DFT results

crystal; system; functional; remark; result
aluminum nitride; Fe-for-Al substitution, net spin moment: 4 μB for charge +1, 5 μB for charge 0; HISS; such barriers missed their lab check, and real ones can be far lower; "ΔEb for hole capture, q = 0 (classical, from potential energy curves along the configuration coordinate) 0.00 eV; hole capture barrier from Marcus theory (initial charge state 0) 0.00 eV"
4H-silicon carbide; defect pair of a N-for-C substitution and a C vacancy, C h site and C k site, spin polarization 0 μB at q=+1, 1 μB at q=0, metastable atomic arrangement at q=+1; DD-r2SCAN; "from an extrapolated curve; such barriers missed their lab check, and real ones can be far lower"; "classical thermal barrier for electron capture from the 1D configuration-coordinate model, starting charge state +1 0.66 eV; ΔEb for hole capture, q = 0 (classical, from potential energy curves along the configuration coordinate) 1.06 eV"
monoclinic hafnium oxide; defect pair of a Ba-for-Hf substitution and a F-for-O substitution, oxygen site having 3 hafnium neighbours, mean distance 2.08 Å, excess of spin-up over spin-down worth 0 μB at charge +1 and 1 μB at charge 0; DD-r2SCAN; "one charge is never the lowest (negative U); from an extrapolated curve; such barriers missed their lab check, and real ones can be far lower"; "classical thermal barrier for electron capture from the 1D configuration-coordinate model, starting charge state +1 0.04 eV; Marcus barrier for conduction-band electron capture by the +1 charge state 0.15 eV"
monoclinic gallium oxide; defect pair of a S-for-O substitution and H in an interstitial position, oxygen site having 3 gallium neighbours, mean distance 1.91 Å, excess of spin-up over spin-down worth 0 μB at charge +3 and 1 μB at charge +2; DD-r2SCAN; "a lower electronic state was found; one charge is never the lowest (negative U); the pair isn't bound at some charges; one vibration describes it poorly; from an extrapolated curve; such barriers missed their lab check, and real ones can be far lower"; "classical thermal barrier for electron capture from the 1D configuration-coordinate model, starting charge state +3 0.02 eV; Marcus barrier for conduction-band electron capture by the +3 charge state 0.00 eV"